First-principles data

Calculations on a Ga atom (bonded to 5 O; 3.26 Å from the defect) at interstitial H (charge -1; as H on metal; nearest metals Ga at 1.7 Å, Ga at 1.9 Å, Ga at 2.7 Å, Ga at 3.3 Å and Ga at 3.4 Å) in a-Ga-Zn-O (cation ratio Ga:Zn = 5:1) with LAK on r2SCAN geometries (remark: such values missed their lab check; a learned potential made the glass; usually not the lowest form at this charge) yield a ⁷¹Ga quadrupolar coupling constant C_Q of -9.1 MHz.